When Cs2SnCdI6 [P4/m] is calculated with PBE, the ΔEf is -1.1 eV atom⁻¹.

When Al2LaSbO6 [P4/mmm] (2 + 2 superlattice) is calculated with PBEsol+D3(BJ), the ΔEf is -2.8 eV atom⁻¹.

We ran PET-MAD-S 1.6 (machine-learned potential) on Cd4AsPCl2 [Pm] (1 + 1 superlattice) and found that its ΔEf is -0.5 eV atom⁻¹.

We ran r2SCAN on RuSi2 [Fm-3m] (remark: doubtful: it includes the strain energy of another functional's geometry) and found that its ΔEf is -0.2 eV atom⁻¹. In the lab, RuSi2 (phase not stated) shows a formation enthalpy of -16 kcal/mol (298 K).